Simulation summary

* HI* → H* + I* on O-precovered Ru(0001) (11.8 O/nm²), supercell area of 1.02 nm²: r2SCAN+rVV10//rev-vdW-DF2 (remark: the same calculation in rev-vdW-DF2 missed its lab check on clean surfaces' barriers; the saddle is mainly another motion than the bond's breaking) energy barrier for the surface reaction from the adsorbed initial state 0.24 eV, reverse barrier height, E_b,rev, from products at infinite separation on the surface 1.23 eV
* dissociation of H from adsorbed BHOC(CH3)(CHC(CH3)(O)), leaving BOC(CH3)(CHC(CH3)(O))* with H* also adsorbed, at Mo(111): rev-vdW-DF2 (remark: this method missed its lab check) energy barrier for the surface reaction from the adsorbed initial state 0.22 eV
* Si3H8(ads) → SiH3SiH2SiH2(ads) + H(ads) on tetragonal WSi2(112) (Si termination, Si precoverage 9.6 nm⁻²), supercell area of 1.24 nm²: r2SCAN+rVV10//rev-vdW-DF2 (remark: the same calculation in rev-vdW-DF2 missed its lab check on clean surfaces' barriers) energy barrier for the surface reaction from the adsorbed initial state 0.44 eV, transition-state energy relative to the gas-phase reactant -0.31 eV, ΔE_TS relative to the clean surface (gas-phase reference for both) -0.06 eV
* loss of one O atom from adsorbed OC(O)CFO to the Ir(100) surface, leaving CFC(O)O* and O*: r2SCAN+rVV10//rev-vdW-DF2 (remark: the same calculation in rev-vdW-DF2 missed its lab check) energy barrier for the surface reaction from the adsorbed initial state 0.79 eV
* IrCl(CO)3* ⟶ IrCl(CO)2* + CO* on Al/Ir-terminated IrAl(110) with an Cl areal density of 5.9 atoms per nm², supercell area of 1.02 nm²: RPBE//rev-vdW-DF2 (remark: the layer rearranges into a higher form than its reference, and a lower one may exist; an adsorbed state may be short-lived; the surface itself rearranges; further bonds break past the saddle; the reactant is unbound in this method, so this means little) energy barrier for the surface reaction from the adsorbed initial state 0.40 eV
* the reaction Si2Cl6* → 2 SiCl3* on Si-terminated Mo3Si(110) precovered with 5.9 Br per nm², 1.35 nm² cell: RPBE//rev-vdW-DF2 (remark: the layer rearranges into a higher form than its reference, and a lower one may exist; a lower path may have been missed; further bonds break past the saddle; the reactant is unbound in this method, so this means little) energy barrier for the surface reaction from the adsorbed initial state 3.83 eV
* Ni(CH2CHCH2)(CH2CHCH)_ad → Ni(CH2CHCH2)_ad + CH2CHCH_ad on NiSi(010) (Ni/Si-term., b < a < c): RPBE//rev-vdW-DF2 energy barrier for the surface reaction from the adsorbed initial state 0.58 eV
* the reaction MoH2(cyclo[CCHCHCHCH])(Cp)* → MoH2(Cp)* + cyclo[CCHCHCHCH]* on Si-terminated Mo5Si3(110): optB88-vdW//rev-vdW-DF2 (remark: the same calculation in rev-vdW-DF2 missed its lab check) energy barrier for the surface reaction from the adsorbed initial state 0.45 eV
* the reaction cyclo[C(CH3)(SiI3)CHCHCHCH]* → (MeCp)* + SiI3* on Si-terminated ZrSi2(021) (axes c < a < b): rev-vdW-DF2 (remark: this method missed its lab check) energy barrier for the surface reaction from the adsorbed initial state 0.98 eV, transition-state energy relative to the gas-phase reactant -0.28 eV
* H transfer to the surface, AlH2(N(CH3)3)* → AlH(N(CH3)3)* + H*, on Al-terminated Ni2Al3(10-11): optB88-vdW//rev-vdW-DF2 (remark: the same calculation in rev-vdW-DF2 missed its lab check) energy barrier for the surface reaction from the adsorbed initial state 0.37 eV
* the reaction cyclo[CH(SiI2)CHCHCHCH]* → cyclo[CH(SiI)CHCHCHCH]* + I* on Si-terminated C49-TiSi2(021) (axes a < c < b): RPBE//rev-vdW-DF2 (remark: the top lies below the separated reactants or products) energy barrier for the surface reaction from the adsorbed initial state -0.09 eV
* reaction Ni(CH2CHCH2)(Cp)* → Ni(Cp)* + CH2CHCH2* on Si-terminated NiSi2(111) precovered with 15.6 Ni per nm², supercell area of 1.15 nm²: RPBE//rev-vdW-DF2 (remark: DFT didn't follow the whole path) energy barrier for the surface reaction from the adsorbed initial state 0.46 eV, reverse barrier height, E_b,rev, from products at infinite separation on the surface 1.27 eV, transition-state energy relative to the gas-phase reactant 0.12 eV
* reaction Rh(CH2CHCHCH2)(Cp)* → Rh(CH2CHCCH2)(Cp)* + H* on Rh(211) precovered with 1.7 (Cp) per nm², supercell area of 1.78 nm²: optB88-vdW//rev-vdW-DF2 (remark: the same calculation in rev-vdW-DF2 missed its lab check on clean surfaces' barriers; the layer rearranges into a higher form than its reference, and a lower one may exist; the search may have missed a lower arrangement of the layer) energy barrier for the surface reaction from the adsorbed initial state 0.81 eV, transition-state energy relative to the gas-phase reactant -1.91 eV
* cleavage of SiHCl3* into SiHCl2* and Cl* on CoSi(100) with Co/Si termination and 1.9 preadsorbed EtCp per nm², supercell area of 1.56 nm²: rev-vdW-DF2 (remark: this method missed its lab check on clean surfaces' barriers; it may split as it lands; DFT didn't follow the whole path) energy barrier for the surface reaction from the adsorbed initial state 0.22 eV
* reaction Cu(hfac)(cod)* → Cu(CF3C(O)CC(CF3)O)(cod)* + H* on Al-terminated θ-CuAl2(001) precovered with 3.8 C2H5 per nm², 1.83 nm² cell, cod: 1,5-cyclooctadiene, hfac: hexafluoroacetylacetonate: optB88-vdW//rev-vdW-DF2 (remark: the same calculation in rev-vdW-DF2 missed its lab check on clean surfaces' barriers; the layer rearranges into a higher form than its reference, and a lower one may exist; an adsorbed state may be short-lived; it may split as it lands; the surface itself rearranges) energy barrier for the surface reaction from the adsorbed initial state 2.46 eV
* splitting of chemisorbed AlH3 into adsorbed AlH2 and a hydrogen adatom on Al-terminated NiAl(100): r2SCAN+rVV10//rev-vdW-DF2 (remark: the same calculation in rev-vdW-DF2 missed its lab check) energy barrier for the surface reaction from the adsorbed initial state 0.50 eV, transition-state energy relative to the gas-phase reactant -2.74 eV
* Cl loss from SiClCH3* to give SiCH3* and Cl* on the Si-terminated (210) facet of HfSi (axis convention b < c < a): optB88-vdW//rev-vdW-DF2 (remark: the same calculation in rev-vdW-DF2 missed its lab check; the saddle has no imaginary mode on a rigid slab; the top lies below the separated reactants or products) energy barrier for the surface reaction from the adsorbed initial state 0.07 eV
* CH2N* → CH2* + N* on the Al-terminated D0₂₃ ZrAl3(110) surface: RPBE//rev-vdW-DF2 energy barrier for the surface reaction from the adsorbed initial state 1.37 eV
* the reaction CH3C* → CH2C* + H* on Al/Ru-terminated RuAl(110): optB88-vdW//rev-vdW-DF2 (remark: the same calculation in rev-vdW-DF2 missed its lab check) energy barrier for the surface reaction from the adsorbed initial state 0.71 eV
* formation of CH2CHCH2* and H* from CH3CHCH2* on the Al/Co-terminated CoAl(110) slab with AlCl preadsorbed at a surface density of 6.6 nm⁻², supercell area of 0.91 nm²: RPBE//rev-vdW-DF2 (remark: the layer rearranges into a higher form than its reference, and a lower one may exist; the reactant is unbound in this method, so this means little) energy barrier for the surface reaction from the adsorbed initial state 1.31 eV
* reaction HN(CH3)2* → N(CH3)2* + H* on Al-terminated γ-TiAl(110) precovered with 17.5 Al per nm², supercell area of 1.37 nm²: rev-vdW-DF2 (remark: this method missed its lab check on clean surfaces' barriers) energy barrier for the surface reaction from the adsorbed initial state 0.84 eV, reverse barrier height, E_b,rev, from products at infinite separation on the surface 1.22 eV, transition-state energy relative to the gas-phase reactant -0.27 eV, ΔE_TS relative to the clean surface (gas-phase reference for both) -0.18 eV
* scission of surface-bound W(CH3)Cl5 into surface-bound WCl5 and CH3 on W(110): r2SCAN+rVV10//rev-vdW-DF2 (remark: the same calculation in rev-vdW-DF2 missed its lab check; the path may rise further; the barrier may be far too high, as the path may not begin at the reactant's lowest pose; only an estimate, as no saddle converged) energy barrier for the surface reaction from the adsorbed initial state 0.26 eV
* reaction Al(acac)I2* → Al(acac)I* + I* on Al/Cu-terminated η2-CuAl(001) (axes b < c < a), acac: acetylacetonate: RPBE//rev-vdW-DF2 energy barrier for the surface reaction from the adsorbed initial state 0.08 eV, transition-state energy relative to the gas-phase reactant -0.32 eV
* reaction SiH3N(CH3)2* → SiH2N(CH3)2* + H* on Ni-terminated δ-Ni2Si(100) (axes b < a < c) precovered with 5.7 CO per nm², supercell area of 1.05 nm²: optB88-vdW//rev-vdW-DF2 (remark: the same calculation in rev-vdW-DF2 missed its lab check on clean surfaces' barriers; the layer rearranges into a higher form than its reference, and a lower one may exist; an adsorbed state may be short-lived; it may split as it lands) energy barrier for the surface reaction from the adsorbed initial state 0.05 eV
* reaction MoH2Cp2* → MoHCp2* + H* on Si-terminated tetragonal MoSi2(112) precovered with 7.3 H per nm², supercell area of 1.65 nm²: rev-vdW-DF2 (remark: this method missed its lab check on clean surfaces' barriers; the surface itself rearranges) energy barrier for the surface reaction from the adsorbed initial state 0.63 eV
* the reaction SiHCl3* → SiCl3* + H* on Ru/Si-terminated CsCl-type RuSi(110) precovered with 7.2 Cl per nm², 0.97 nm² cell: RPBE//rev-vdW-DF2 (remark: the layer rearranges into a higher form than its reference, and a lower one may exist; a lower path may have been missed; DFT didn't follow the whole path; the reactant is unbound in this method, so this means little) energy barrier for the surface reaction from the adsorbed initial state 2.12 eV
* reaction Hf(cyclo[CCHCHCHCH])Cp(NH)* → Hf(cyclo[CCHCHCHCH])(NH)* + (Cp)* on Hf/N-terminated HfN(100): rev-vdW-DF2 (remark: this method missed its lab check) energy barrier for the surface reaction from the adsorbed initial state 0.91 eV
* splitting of Si3H8* into SiH3SiH2* and SiH3* on the silicon-terminated (10-12) face of TaSi2 already carrying 7.9 adsorbed bromine atoms per square nanometer, supercell area of 1.53 nm²: RPBE//rev-vdW-DF2 (remark: the surface itself rearranges; an adsorbed state may be short-lived; it may split as it lands; the layer has a lower arrangement that the search missed; the layer rearranges into a higher form than its reference, and a lower one may exist; may include a further rebuilding of the surface; only an estimate, as no saddle converged; the reactant is unbound in this method, so this means little) energy barrier for the surface reaction from the adsorbed initial state 3.73 eV
* reaction Mo(CH3C(CH2)(CH3)N)((CH3)3CN)(N(CH3)2)2* → Mo((CH3)3CN)(N(CH3)2)2* + CH3C(CH2)(CH3)N* on Mo/N-terminated β-Mo2N(001): optB88-vdW//rev-vdW-DF2 (remark: the same calculation in rev-vdW-DF2 missed its lab check) energy barrier for the surface reaction from the adsorbed initial state 1.14 eV
* dissociation of adsorbed PtF6 into adsorbed PtF5 and adsorbed F on the Si-terminated (011) surface of PtSi (b < a < c setting) precovered with 2.5 H per nm², supercell area of 1.58 nm²: optB88-vdW//rev-vdW-DF2 (remark: the same calculation in rev-vdW-DF2 missed its lab check on clean surfaces' barriers; it may split as it lands; further bonds break past the saddle) energy barrier for the surface reaction from the adsorbed initial state 0.05 eV
* cleavage of adsorbed CH2CO to adsorbed CH2 plus adsorbed CO on Si-terminated MnP-type RhSi(011) (b < a < c) precovered to 15.2 Si per nm², supercell area of 1.58 nm²: optB88-vdW//rev-vdW-DF2 (remark: the same calculation in rev-vdW-DF2 missed its lab check on clean surfaces' barriers) energy barrier for the surface reaction from the adsorbed initial state 1.88 eV, transition-state energy relative to the gas-phase reactant -0.08 eV
* H abstraction from adsorbed SiHOC(CH3)(CHC(CH3)(O)) to give adsorbed SiOC(CH3)(CHC(CH3)(O)) and adsorbed H on the Sc/Si-terminated ScSi(010) surface (axes c < a < b): rev-vdW-DF2 (remark: this method missed its lab check; the barrier may be too low, as DFT didn't follow the whole path) energy barrier for the surface reaction from the adsorbed initial state 0.80 eV